First-principles data

- RaTa2O6 (Pbam): HSE06 calculated band gap 4.3 eV
- GaGe2Sb (I-42d): HSE06 calculated band gap 0.4 eV
- RbNa2BiF6 (R3): HSE06 calculated band gap 6.3 eV
- Hg2AsCl2 (C2/m): HSE06 calculated band gap 2.3 eV
- LuV2O6 (P-1): HSE06 calculated band gap 2.6 eV
- Cu2AuInS4 (I-42m): HSE06 calculated band gap 0.0 eV
- Cd4SiS6 (Cc): HSE06 calculated band gap 2.5 eV; vs lab value: band gap = 2.75 eV (monoclinic)
- Rb3Pa2NpTe6 (C2/m): r²SCAN+rVV10 calculated band gap 0.0 eV
- LaYSeS (R3m): HSE06 calculated band gap 0.0 eV
- Rb2BiPuSe4 (P2/m): r²SCAN+rVV10 calculated band gap 0.8 eV
- C8H2Cl2N2O2 (Pnma): HSE06 calculated band gap 2.8 eV
- AuInS2 (P63/mmc): HSE06 calculated band gap 1.8 eV